Simulation summary

formula; system; theory; remark; result
amorphous-phase InGaZnO₄; "O atom (bonded to 1 Ga and 3 Zn; 2.79 Å from the defect) at interstitial H (charge -1; as H on metal; nearest metals In at 1.8 Å, Zn at 2.0 Å, Ga at 2.9 Å, Ga at 3.0 Å and Ga at 3.2 Å)"; LAK on r²SCAN geometries; "such values missed their lab check; a learned potential made the glass; usually not the lowest form at this charge; includes a lasting rearrangement of the glass"; nuclear quadrupole coupling constant C_Q of ¹⁷O -2.88 MHz
a-InGaO (In:Ga = 3:1); O atom (bonded to 3 In at 2.10 to 2.16 Å), quenched structure 1, no defects; LAK on r²SCAN geometries; "such values missed their lab check; a learned potential made the glass"; nuclear quadrupole coupling constant C_Q of ¹⁷O 4.88 MHz
amorphous In-Ga-Zn oxide (In:Ga:Zn = 2:2:1); "O atom (bonded to 3 In and 1 Ga; 3.09 Å from the defect) at interstitial H (charge -1; as a hydroxyl; nearest metals Ga at 2.6 Å, In at 2.6 Å, Ga at 2.6 Å, In at 2.7 Å and Ga at 3.1 Å)"; DFT-r2SCAN; "such values missed their lab check; a learned potential made the glass; it may ionize in a larger cell; metals trap two of the electrons, and in HSE06 such forms are almost never as stable as charge +1"; "nuclear quadrupole coupling constant C_Q of ¹⁷O 2.44 MHz; quadrupole asymmetry parameter η 0.66"
amorphous-phase In₂O₃; "O atom (bonded to 4 In; 3.71 Å from the defect) at interstitial H (charge -1; as H on metal; nearest metals In at 1.8 Å, In at 2.0 Å, In at 2.2 Å, In at 3.0 Å and In at 3.4 Å)"; LAK on r²SCAN geometries; "such values missed their lab check; a learned potential made the glass; usually not the lowest form at this charge; includes a lasting rearrangement of the glass"; nuclear quadrupole coupling constant C_Q of ¹⁷O -2.54 MHz
amorphous phase of In-Ga-Zn-O with 1:3:2 cation stoichiometry; "O atom (bonded to 1 In, 1 Ga and 2 Zn; 3.06 Å from the defect) at interstitial H (charge +1; as a hydroxyl; nearest metals Zn at 2.4 Å, In at 2.5 Å, In at 2.8 Å, Ga at 2.9 Å and Zn at 2.9 Å)"; HSE06 on r²SCAN geometries; "such values missed their lab check; a learned potential made the glass"; nuclear quadrupole coupling constant C_Q of ¹⁷O 1.36 MHz
amorphous In-Ga oxide (In:Ga = 1:2); "O atom (bonded to 2 In and 2 Ga; 2.30 Å from the defect) at an O vacancy holding one H (charge +1; as H on metal; the missing O was bonded to 2 In and 1 Ga; nearest metals Ga at 1.9 Å, In at 2.2 Å, In at 2.4 Å, Ga at 3.0 Å and Ga at 3.4 Å)"; LAK on r²SCAN geometries; "such values missed their lab check; a learned potential made the glass"; nuclear quadrupole coupling constant C_Q of ¹⁷O 2.78 MHz
amorphous-phase Ga₂O₃; "O atom (bonded to 4 Ga; to 3 Ga without the defect; 3.40 Å from the defect) at an O vacancy (charge +2; the missing O was bonded to 3 Ga; nearest metals Ga at 2.1 Å, Ga at 2.4 Å, Ga at 3.0 Å, Ga at 3.2 Å and Ga at 3.5 Å)"; LAK on r²SCAN geometries; "such values missed their lab check; a learned potential made the glass; the structure isn't a minimum in HSE06; includes a lasting rearrangement of the glass"; nuclear quadrupole coupling constant C_Q of ¹⁷O 3.60 MHz
amorphous In-Ga-Zn oxide (In:Ga:Zn = 1:1:4); O atom (bonded to 1 In and 3 Zn at 1.93 to 2.13 Å), defect-free, quenched sample 2; r²SCAN with semicore states; "such values missed their lab check; a learned potential made the glass"; nuclear quadrupole coupling constant C_Q of ¹⁷O 2.56 MHz
amorphous phase of In-Ga-Zn-O with 2:1:1 cation stoichiometry; "O atom (bonded to 3 In; 2.75 Å from the defect) at an O vacancy holding one H (charge +1; as H on metal; the missing O was bonded to 2 In and 2 Zn; nearest metals Zn at 1.8 Å, Zn at 2.0 Å, In at 2.3 Å, In at 2.6 Å and Ga at 3.4 Å)"; LAK on r²SCAN geometries; "such values missed their lab check; a learned potential made the glass; the sign means little, as η is near 1"; nuclear quadrupole coupling constant C_Q of ¹⁷O 3.50 MHz
amorphous In-Ga-Zn oxide (In:Ga:Zn = 4:2:3); "O atom (bonded to 2 In and 1 Ga; 2.64 Å from the defect) at interstitial H (charge -1; as a hydroxyl; nearest metals In at 2.6 Å, In at 2.7 Å, In at 3.0 Å, Zn at 3.0 Å and In at 3.2 Å)"; DFT-r2SCAN; "such values missed their lab check; a learned potential made the glass; metals trap two of the electrons, and in HSE06 such forms are almost never as stable as charge +1"; "nuclear quadrupole coupling constant C_Q of ¹⁷O 5.72 MHz; quadrupole asymmetry parameter η 0.24"
a-InZnO (In:Zn = 1:5); "O atom (bonded to 1 In and 3 Zn; 3.12 Å from the defect) (the lower in coupling of 2 such) at an O vacancy (charge 0; the missing O was bonded to 3 In; nearest metals In at 1.8 Å, In at 1.9 Å, In at 2.3 Å, Zn at 3.1 Å and Zn at 3.2 Å)"; DFT-r2SCAN; "such values missed their lab check; a learned potential made the glass"; "nuclear quadrupole coupling constant C_Q of ¹⁷O -2.54 MHz; quadrupole asymmetry parameter η 0.25"
a-InZnO (In:Zn = 1:1); "O atom (bonded to 2 In and 2 Zn; 2.87 Å from the defect) at an O vacancy holding one H (charge +1; as H on metal; the missing O was bonded to 3 In and 1 Zn; nearest metals Zn at 2.0 Å, In at 2.2 Å, In at 2.2 Å, In at 2.7 Å and Zn at 3.3 Å)"; LAK on r²SCAN geometries; "such values missed their lab check; a learned potential made the glass; the sign means little, as η is near 1"; nuclear quadrupole coupling constant C_Q of ¹⁷O -1.11 MHz
a-InZnO (In:Zn = 1:3); O atom (bonded to 1 In and 2 Zn at 1.87 to 2.08 Å), quenched structure 4, no defects; HSE06 on r²SCAN geometries; "such values missed their lab check; a learned potential made the glass"; nuclear quadrupole coupling constant C_Q of ¹⁷O 3.91 MHz
amorphous phase of In-Ga-Zn-O with 5:1:6 cation stoichiometry; "O atom (bonded to 1 In and 3 Zn; 3.19 Å from the defect) at interstitial H (charge +1; as a hydroxyl; nearest metals Zn at 2.6 Å, Zn at 2.6 Å, In at 2.6 Å, Zn at 2.8 Å and Zn at 2.8 Å)"; DFT-r2SCAN; "such values missed their lab check; a learned potential made the glass; includes a lasting rearrangement of the glass"; "nuclear quadrupole coupling constant C_Q of ¹⁷O 3.54 MHz; quadrupole asymmetry parameter η 0.31"
amorphous In-Zn oxide (In:Zn = 5:1); "O atom (bonded to 3 In and 1 Zn; 3.66 Å from the defect) at interstitial H (charge +1; as a hydroxyl; nearest metals In at 2.5 Å, In at 2.6 Å, In at 2.7 Å, In at 2.9 Å and In at 3.0 Å)"; DFT-r2SCAN; "such values missed their lab check; a learned potential made the glass"; "nuclear quadrupole coupling constant C_Q of ¹⁷O 3.30 MHz; quadrupole asymmetry parameter η 0.64"
amorphous phase of In-Ga-Zn-O with 3:1:1 cation stoichiometry; O atom (bonded to 2 In, 1 Ga and 1 Zn at 1.87 to 2.40 Å), quenched structure 1, no defects; HSE06 on r²SCAN geometries; "such values missed their lab check; a learned potential made the glass"; nuclear quadrupole coupling constant C_Q of ¹⁷O -3.15 MHz
amorphous phase of In-Ga-Zn-O with 1:1:2 cation stoichiometry; O atom (bonded to 1 In, 1 Ga and 1 Zn at 1.82 to 2.16 Å), quenched structure 1, no defects; LAK on r²SCAN geometries; "such values missed their lab check; a learned potential made the glass; the sign means little, as η is near 1"; nuclear quadrupole coupling constant C_Q of ¹⁷O -4.28 MHz
amorphous In-Ga-Zn oxide (In:Ga:Zn = 2:1:2); "O atom (bonded to 1 In, 1 Ga and 2 Zn; 3.11 Å from the defect) at interstitial H (charge -1; as H on metal; nearest metals Zn at 1.6 Å, Ga at 1.8 Å, In at 3.0 Å, Zn at 3.5 Å and In at 3.5 Å)"; DFT-r2SCAN; "such values missed their lab check; a learned potential made the glass; usually not the lowest form at this charge; includes a lasting rearrangement of the glass"; "nuclear quadrupole coupling constant C_Q of ¹⁷O -1.65 MHz; quadrupole asymmetry parameter η 0.36"
amorphous phase of In-Ga-Zn-O with 4:1:1 cation stoichiometry; O atom (bonded to 1 In, 1 Ga and 1 Zn at 1.83 to 2.14 Å), quenched structure 4, no defects; DFT-r2SCAN; "such values missed their lab check; a learned potential made the glass"; "nuclear quadrupole coupling constant C_Q of ¹⁷O 4.90 MHz; quadrupole asymmetry parameter η 0.54"
amorphous phase of In-Ga-Zn-O with 1:2:1 cation stoichiometry; "O atom (bonded to 2 Ga and 1 Zn; 3.08 Å from the defect) at an O vacancy (charge +2; the missing O was bonded to 2 Ga and 1 Zn; nearest metals Zn at 2.2 Å, Ga at 2.3 Å, Ga at 2.3 Å, Ga at 3.0 Å and Ga at 3.2 Å)"; HSE06 on r²SCAN geometries; "such values missed their lab check; a learned potential made the glass"; nuclear quadrupole coupling constant C_Q of ¹⁷O -5.72 MHz
amorphous phase of In-Ga-Zn-O with 1:4:1 cation stoichiometry; O atom (bonded to 1 In and 2 Ga at 1.86 to 2.09 Å), quenched structure 2, no defects; HSE06 on r²SCAN geometries; "such values missed their lab check; a learned potential made the glass"; nuclear quadrupole coupling constant C_Q of ¹⁷O 5.28 MHz